Calculated properties

Calculations on the electron-induced dipolar dissociation of gaseous GaFCl$_2$ into F⁻ and GaCl$_2$⁺ with B2GP-PLYP-D3(BJ)//ωB97X-D3(BJ) (remark: not checked against measurements) yield a thermochemical threshold energy at 0 K of 9.93 eV.

With PBE0-D3(BJ)//ωB97X-D3(BJ), we obtain for the gas-phase ion-pair formation e⁻ + ZnHPh → ZnPh⁺ + H⁻ + e⁻ (remark: not checked against measurements) a thermochemical threshold energy at 0 K of 9.73 eV.